Formula, Space group, System, Theory, Remark, Result
MgAg2Cu, I4/mmm, +2.4% biaxial (110) strain at constant perpendicular cell length, EAM (force field), -, E_strain 12.33 meV per atom; mean in-plane stress (negative in compression) 4.472 GPa
Ti2V4CN5, P3m1, -, PET-OMat-S (machine-learned potential), -, Hill-averaged shear modulus GH 210.7 GPa; E_Hill 515.3 GPa; elastic constant C11 598.1 GPa; elastic constant C12 148.9 GPa; elastic constant C13 132.0 GPa; elastic constant C33 779.7 GPa
MoSi2-type Au2Al, -, +0.8% axial strain in the [110] direction, hybrid DFT (HSE06), "doubtful: the k-mesh, or the interpolation on it, may be too coarse; without LO-TO splitting", highest phonon wavenumber at q = 0 (without LO–TO splitting) 202 1/cm
Na2AuCoO4, Cm, +1.5% biaxial strain in the (100) plane, HSE12s, -, computed bandgap energy 4.0 eV
SrPbO2, Pmmn, in the unit cell of SrSnO2, hybrid DFT (HSE06), -, computed lowest direct band-gap energy E_dir 2.136 eV
CuBi2MnO6, C2/m, -, HISS, not the ground state, net magnetization 0.4 Bohr magnetons per atom
AgTl2AsTe2, I-4m2, -, PET-MAD-S 1.6 (machine-learned potential), -, bulk modulus 43 GPa
LaTeO3F, P-1, +1% axial strain along [100] at fixed cross-section, hybrid DFT (HSE06), -, computed lowest direct band-gap energy E_dir 5.179 eV
V2MoWO10, P-4, -, HSE06+D3(BJ), not the ground state, Hill-averaged shear modulus GH 34.21 GPa; E_Hill 75.09 GPa; highest Γ-point phonon frequency of the simulation cell 1059 1/cm; maximum spin magnetic moment on a single atom 0.754 μ_B; excess enthalpy over a mechanical mixture of P4/n VMoO5 and P4/n VWO5 0.101 meV per atom; Poisson's ratio νH in the Hill approximation 0.097
Ba3CaTa2O9, P-3m1, "[1-100], [11-20] shear strain component = +1.5%", r²SCAN+SOC, -, E_strain 0.862 meV per atom; shear stress component 1.252 GPa
Ge3Si2, Imm2, -, PET-OMAD-S (machine-learned potential), -, heat of formation 0.0 eV/atom
Ga2BAlN3P, Pm, -, DFT (r2SCAN), -, directionally averaged hole effective mass (harmonic mean) 0.430 m₀